First-principles data

## Rb4I3BrF4 (space group Amm2)
HSEsol results
remark: doubtful: it includes the strain energy of another functional's geometry
mixing energy relative to RbIF and RbBrF in the I4/mmm structure: -6.470 meV per atom